With HSE06 on r2SCAN geometries, we obtain for an O atom (bonded to 2 Ga and 1 Zn at 1.80 to 2.06 Å) in low-density a-InGaZnO4 model with ρ = 4.75 g·cm⁻³ (defect-free, quenched sample 3) (remark: such values missed their lab check; a learned potential made the glass; the sign means little, as η is near 1) a quadrupole coupling C_Q of ¹⁷O of -4.32 MHz.